Calculated properties

* GaInN2 (space group Cm), (0 1 0)-oriented surface, 8.4-Å-thick slab: r2SCAN+D3(BJ) electron affinity 4.56 eV
* WSSe (space group P-3m1), sheet, 2 layers: PBE+D3(BJ) electron affinity 3.40 eV
* BiSb (space group P21/m), (010) surface, 11.2 Å film: DFT (r2SCAN) electron affinity 4.38 eV
* Mg3SSe2 (space group P3m1), (11-20)-oriented surface, 8.3-Å-thick slab: PBE0@PBE electron affinity 2.71 eV
* Al4As3Sb (space group Cm), (0 1 0)-oriented surface, 10.3-Å-thick slab: DFT-LDA electron affinity 4.52 eV
* KO3Br (space group R3m), (11-20) surface, 15.1 Å film: DFT (PBE) electron affinity 2.25 eV
* Bi5SbTe9, V_Te^{×} (site 5 of 9) in a sheet, supercell of 30 atoms: LAK electron affinity 4.17 eV
* AlIn2As3 (space group I-4m2), (1 0 0)-oriented surface, 6.3-Å-thick slab: DFT (PBEsol) electron affinity 4.78 eV
* La2SO6 (space group C2/c), (0 0 1)-oriented surface, 11.9-Å-thick slab: DFT (PBEsol) electron affinity 0.96 eV
* Sb2Ge3O9, freestanding sheet: DFT (PBEsol) electron affinity 2.35 eV
* GeSiN2O (space group P21), (0 0 1)-oriented surface, 14.4-Å-thick slab: DFT (PBEsol) electron affinity 3.77 eV
* AlGaAsSb (space group Cm), (0 1 0)-oriented surface, 4.2-Å-thick slab: HSE06@PBE electron affinity 3.45 eV
* silver gallate (space group P3m1), (11-20)-oriented surface, 4.8-Å-thick slab: WC (remark: doubtful: the cells may differ in a second way, such as a distortion that only some of them made, so their differences needn't come from the stated change) electron affinity 5.11 eV
* zinc-blende beryllium telluride, (1 1 0)-oriented surface, 7.9-Å-thick slab: DFT (PBEsol) electron affinity 3.62 eV
* InI, (010) film, about 12 Å thick, with Na for the outermost In: DFT (PBE) electron affinity 2.83 eV
* Al3Ga2As5 (space group Imm2), (1 0 0)-oriented surface, 4.1-Å-thick slab: DFT-LDA (remark: doubtful: the k-points may have missed a band edge, or a crossing of bands) electron affinity 3.92 eV